Calculated properties

CsSr2LaMg8Al8N16 [I4/m] was studied in HSE06 hybrid DFT, where its calculated band gap equals 2.82 eV.
ordered Hf0.5Ti0.5O2(110) [P2/c] was studied in r2SCAN meta-GGA, where its surface energy equals 1.40 J/m2.
Within PET-OMat, HoRh2P2 [I4/mmm] (temperature: 1600) is found to have a difference between the largest and the smallest expansion along the cell's axes, from 300 K to 1600 K, in dynamics under a universal potential of 15.1 10⁻⁶/K.
Within r2SCAN meta-GGA, Cr3C6Sb2Te2 [P-3m1] is found to have a formation energy of -0.13 eV/atom.
Within r2SCAN+U, Ba1 Fe2 O12 Sr3 Ti2 [P4/mmm] is found to have a formation energy of -2.82 eV/atom.
Within r2SCAN+rVV10, Yb6Ga2As2Se5 [R-3m] is found to have a density of 8.11 g/cm³, an energy above competing phases of 38 meV/atom, a cohesive energy of 4.39 eV/atom and a states at Fermi level of 0.34 per eV per atom.
Al23 Ti8 [P-4m2] (spin-restricted) was studied in r2SCAN meta-GGA, where its density equals 3.34 g/cm³, its cohesive energy equals 4.23 eV/atom and its states at Fermi level equals 0.398 per eV per atom.
Mo7 N12 Na2 [Cm] was studied in r2SCAN meta-GGA, where its magnetic moment equals 0.00 μB/atom.